Computed values

The reaction W-O + H2O → W-OH + H-O of one molecule with one W-O bond in a-WO<sub>3</sub> (at one 1.69 Å bond picked as typical, with the attacked W bonded to 5 O, and the leaving O to 1 W, in the product) was studied in r²SCAN+rVV10 (remark: a learned potential made the glass; its cells are open ones, with large voids; the attacked bond doesn't fully break), where its net Bader charge of the tungsten atom under attack equals 3.11 e, its leaving O Bader charge equals -1.08 e, its Bader effective charge of the O atom originating from the molecule equals -1.17 e and its Bader charge of the transferred hydrogen equals 0.67 e.